[HSEsol] Si(SO4)2 (Pnnm): calculated band-gap energy = 6.6 eV